Calculated properties

CuSr₂Si in R3m / GGA-PBEsol / formation energy -0.32 eV per atom
MnK₂Cl₄Br₂ in I4/mmm, +2.4% biaxial strain in the (001) plane, other dimensions held / PBEsol+DMFT / largest lasting moment of a d shell in the paramagnet 3.304 μB / largest instantaneous moment of a d shell 3.512 μB
InCd₂LiS₄ in I4̄2m / GGA-PBEsol / hole mass (harmonic mean over directions) 0.454 m_e / shear modulus (Hill average) 16.68 GPa / Young's modulus (Hill average) 44.87 GPa / elastic constant C11 59.49 GPa / elastic constant C12 40.70 GPa
InRu₂Y₃ in P4/mmm / r²SCAN / theoretical band gap 0.00 eV